Calculated properties

| Crystal | Symmetry | Case | Method | Remark | Result |
|---|---|---|---|---|---|
| ZrTi3Co2Ni2Ge4 | Pm, #6 | under 3 GPa | LDA | - | density of states within about 0.4 eV of the Fermi level 0.746 states/eV per atom |
| MgPb3Sn2S6 | P3m1 | - | SevenNet-0 (machine-learned potential) | - | volume 24.7 Å³/atom |
| Ca2PtO4 | Cmmm, #65 | under 3 GPa | DD-PBE0 | - | calculated band gap 3.69 eV |
| Pb3ZnS2Se2 | R3m, #160 | - | HSE06 | - | calculated band gap 0.51 eV |
| TiRh7 | Fm-3m, #225 | +2% biaxial strain in (110), no Poisson relaxation | r²SCAN+SOC | doubtful: the k-mesh, or the interpolation on it, may be too coarse | density of states within about 0.2 eV of the Fermi level 0.918 states/eV per atom |
| Ti2Ag | I4/mmm, #139 | under uniaxial strain of +1.5% in the [100] direction, other dimensions fixed | WC | - | density of states within about 0.2 eV of the Fermi level 0.710 states/eV per atom; mean Fermi velocity 3.243 10⁵ m/s |
| Ni2Cu | Immm, #71 | - | HSE06 | - | density of states within about 0.2 eV of the Fermi level 0.335 states/eV per atom; spin polarisation near the Fermi level -27.29 %; largest spin moment on one atom 0.923 μB |
| CsTmO2 | R-3m, #166 | - | MACE-MPA-0 (machine-learned potential) | - | volume 18.3 Å³/atom |